First-principles data

| Formula | Space group | Case | Functional | Remark | Result | experimental value |
|---|---|---|---|---|---|---|
| α-quartz silicon(IV) oxide | P3_221, trigonal | As-N pair (AsSi–NO), charge -1, spin 1/2, about C1 symmetry, nucleus: N with 1 Si at 1.64 Å and 1 As at 1.70 Å, part of the defect, 1.7 Å from the atom with the most spin | DFT-HSE06 | this charge is never the stable one | net p spin on the atom (in its PAW sphere) 0.071 electrons | - |
| a-InGaZnO4 cooled at a rate of 3 × 10¹² K/s | - | In atom (neighbours O at 2.12, 2.13, 2.14, 2.15, 2.27 and 2.32 Å; nearest metal Ga at 3.18 Å; 4.86 Å from the defect) at an O vacancy (charge +1; the missing O was bonded to 2 In and 1 Zn; nearest metals Zn at 1.9 Å, In at 2.0 Å, In at 2.0 Å, Ga at 3.3 Å and Zn at 3.6 Å) | DFT-r2SCAN | not checked against measurements; a learned potential made the glass; this method's Ga and In couplings were 30 to 70% too small in two measured radicals; the isotropic part lacks core polarization; this form is never the stable one in HSE06 | isotropic ¹¹⁵In hyperfine coupling 148 MHz; principal ¹¹⁵In hyperfine value (smallest in size) 143 MHz; principal ¹¹⁵In hyperfine value (middle in size) 143 MHz; principal ¹¹⁵In hyperfine value (largest in size) 157 MHz | - |
| rutile germanium(IV) oxide | P4_2/mnm, tetragonal | Al substitutional on Ge (AlGe) | DFT-r2SCAN | - | unpaired electrons (charge 0) 1; unpaired electrons (charge -1) 0.0 | - |
| amorphous In-Zn mixed oxide with a molar In-to-Zn ratio of 1:5 | - | O atom (neighbours Zn at 1.91 Å (which has 4 O), Zn at 2.00 Å (4 O), Zn at 2.01 Å (4 O), Zn at 2.05 Å (4 O)), pristine structure from quench run 2 | r2SCAN ΔSCF | not checked against measurements; a learned potential made the glass | core-level O 1s binding-energy shift (relative to its element's mean in the defect-free film) -0.21 eV | - |
| Hf(NH3)Cl2 adsorbed on Hf/N-terminated HfN(100) | - | - | rev-vdW-DF2 | the program warned about an electronic state | shortest bond from adsorbate Hf to surface N 2.15 Å; shortest bond from adsorbate Hf to surface Hf 3.15 Å; shortest bond from adsorbate Cl to surface Hf 2.63 Å; Hf-Cl bond length within the adsorbate 2.50 Å; Hf-N bond length within the adsorbate 2.39 Å; longest N-H bond length within the adsorbate 1.03 Å | - |
| lead monosulfide | Fm-3m, cubic | cation-plane coherent twin interface on (111) | DFT-r2SCAN | - | expansion normal to the fault 0.134 Å | - |
| polar orthorhombic HfO2 (space group 29) with cation-site La at 6.25% and compensating O vacancies on 1.56% of the O sublattice | - | (001)-oriented film at +2% biaxial strain, single Hf30La2O63 special quasirandom structure | r2SCAN+rVV10 | not checked against measurements | mean static permittivity (at fixed strain) 24.5; static permittivity normal to the film (at fixed strain) 25.1; mean optical permittivity 4.69; static permittivity along the long axis a (at fixed strain) 21.3; static permittivity along b (at fixed strain) 27.0; static permittivity along the polar axis c (at fixed strain) 25.1 | - |
| α-aluminum(III) oxide | - | C-H pair (C(O)–H(i)), charge -1, C1 symmetry, local vibrational mode: the highest of 4, mainly a stretch of C-H | PBEsol at r2SCAN's lattice | - | harmonic wavenumber 3084 cm-1 | - |
| reaction Co(EtCp)2* → Co(cyclo[C(CHCH3)CHCHCHCH])(EtCp)* + H* on Co(0001) | - | - | RPBE//rev-vdW-DF2 | the top lies below the separated reactants or products | energy of the transition state relative to the gas-phase reactant 1.27 eV | - |
| gas-phase reaction AsBr3 + NH3 → AsBr2(NH2) + HBr | - | - | transition-state theory on CCSD(T)//PBE0-D3(BJ) | not checked against measurements; the saddle lies below the separated products; the barrier from the reactants' complex may be much higher | log10 of the rate per molecule in s⁻¹ under 100 Pa of the co-reactant (200 °C) -1.5; log10 of the rate per molecule in s⁻¹ under 100 Pa of the co-reactant (300 °C) -0.7; log10 of the rate per molecule in s⁻¹ under 100 Pa of the co-reactant (400 °C) -0.2 | - |
| the reaction Al(N(CH3)2)F* → Al(N(CH3)2)* + F* on Al/Ni-terminated NiAl(110) | - | - | optB88-vdW//rev-vdW-DF2 | this method puts whole depositions too far uphill | reaction energy (each species adsorbed separately) 1.15 eV | - |
| amorphous multicomponent oxide with In, Ga and Zn cations in a mole ratio of 2:1:1 | - | O atom (bonded to 2 In and 1 Ga; 3.32 Å from the defect) at an O vacancy (charge 0; the missing O was bonded to 2 In and 2 Zn; nearest metals Zn at 1.6 Å, Zn at 1.9 Å, In at 2.1 Å, In at 2.5 Å and Ga at 3.4 Å) | DFT-r2SCAN | not checked against measurements; a learned potential made the glass; with the core hole its sign may differ | initial-state O 1s binding-energy shift (relative to its element's mean in the defect-free film) -0.23 eV; initial-state O 1s binding-energy shift (relative to the same atom without the defect) 0.03 eV | - |
| zinc-blende GaAs | F-43m | Se on As's site | HSE06 + a hydrogenic model with r2SCAN's band mass | spin-orbit coupling matters here, and is left out; this method missed its lab check | transition level above valence band (+1/0) 1.36 eV; transition level below conduction band (+1/0) 0.00 eV | GaAs (F-43m): defect level below the conduction band = 5.89 meV (for Se, shallow donor) |
| Si-N bond breaking in silicon nitride (modeled by the cluster SiF3-NHSiH3) by an aqueous etchant of HF plus H3PO4 | - | extra explicit H2O: 3, etchant: 1 mol/L, preassociated, mechanism: associative | ωB97M-V/SMD//B3LYP-D4 | this method missed its lab check; rough, as its top isn't a saddle; ωB97M-V's Si-N barriers are far below those from measured etch rates | Gibbs energy barrier at 25 °C (largest rise from the reactants or any minimum reached first, even off the path) 54.6 kJ/mol; log10 of the Eyring rate per bond in s⁻¹ (25 °C, 1 mol/L of preassociated etchant) 3.2 | - |
| CH3CHOH adsorbed on Ru(0001) | - | - | rev-vdW-DF2 | this method missed its lab check | formation energy (against CH4(g), H2O(g) and H2(g)) 1.23 eV | - |
| thermal ALD of Mo on Mo(110) from MoO2Cl2, then CH3OH | - | doses: 10 Pa for 2 s then 100 Pa for 10 s, with 5 s purges | a mean-field microkinetic model on r2SCAN+rVV10//rev-vdW-DF2 (worse than guessing on published processes) | this model missed its lab check; saturation is unsure, as dense layers rebuild the surface; no growth of Mo; that may be false, as this functional puts deposition too far uphill; not yet steady | net Mo growth per cycle (100 °C) 0.0056 atoms/nm² | - |
| beta-trisilicon tetranitride | - | C substitutional on Si (CSi), charge-neutral | DFT-PBEsol | its small supercell probably lowers the symmetry | distance from C to N (the nearest N) 1.52 Å; stretching force constant between C and N (the nearest N) 4.1 eV/Å²; distance from C to N (the 2nd to 3rd nearest N) 1.53 Å; stretching force constant between C and N (the 2nd to 3rd nearest N) 3.4 eV/Å²; distance from C to N (the 4th nearest N) 1.54 Å; stretching force constant between C and N (the 4th nearest N) 3.9 eV/Å² | - |
| amorphous HfO2 bearing 6.7 OH groups per square nanometer | - | surface O atom (bonded to 3 Hf; 3.9 Å below the adsorbate-free surface's top heavy atom) beside intact adsorbed Zr(NMe2)4, surface concentration Γ = 0.84 nm⁻² | r2SCAN on r2SCAN+rVV10 geometries | one small patch, and a learned potential made the glass; at best metastable, as a reacted form is lower; a bond of the surface opens | Bader charge of O (ground state) -1.27 e; Bader charge of O (with the core hole, counting its charge) -0.78 e | - |
| calcium ruthenium germanide CaRu2Ge2 | I4/mmm, tetragonal | r2SCAN-relaxed structure | r2SCAN + Boltzmann transport with a constant mean free path | this method missed its lab check; so anisotropic that a polycrystal's value can lie far from the mean | apparent carrier density from the size of the mean Hall coefficient at 295 K 0.806 ×10²² cm⁻³; Hall mobility at 295 K per nm of mean free path 3.27 cm²/(V s) | - |
| amorphous In-Ga mixed oxide with a molar In-to-Ga ratio of 1:1 | - | In atom (with a share of the trapped electrons; neighbours O at 2.02, 2.16, 2.38 and 2.53 Å; nearest metal In at 2.94 Å; 1.75 Å from the defect) at an O vacancy (charge 0; the missing O was bonded to 4 In; nearest metals In at 1.7 Å, In at 2.1 Å, In at 2.5 Å, In at 2.6 Å and Ga at 3.8 Å) | DFT-r2SCAN | such values missed their lab check, which had only other elements; a learned potential made the glass; includes a lasting rearrangement of the glass | quadrupole coupling C_Q of ¹¹⁵In -400 MHz; field-gradient asymmetry η 0.45 | - |
| gaseous Rh(NH2)⁻ | - | doublet, anion of: amidorhodium | PBE0-D3(BJ)//ωB97X-D3(BJ) | - | electronic energy of the quartet relative to the doublet 0.18 eV | - |
| N at the coincidence interface of Ru(0001) with N-terminated TiN(111) | - | one solute atom per 1.01 nm², matched at 16:13 surface cells, rotated by 13.9°, TiN strained by 0.3% and 0.3% | DFT-r2SCAN | not checked against measurements; an idealized interface, with no sites tried inside the TiN | segregation energy from an interstitial site in bulk Ru (negative if bound) (most stable site) -0.66 eV | - |
| gas-phase reaction SbH2(NEtMe) → SbH2 + NEtMe | - | - | r2SCAN-D4//PBE0-D3(BJ) | not checked against measurements | bond dissociation enthalpy at 298 K 177.1 kJ/mol | - |
| α-gallium mononitride | - | Ge substitutional on N (GeN), M_tot = 2 μ_B at q = +3, M_tot = 3 μ_B at q = +2 | HISS | one charge is never the lowest (negative U); the same atoms are lower as another defect; the spin is unsure; a lower electronic state was found; such values missed their lab check | relaxation energy (charge +3, from the geometry of charge +2) 1.01 eV; relaxation energy (charge +2, from the geometry of charge +3) 2.70 eV | - |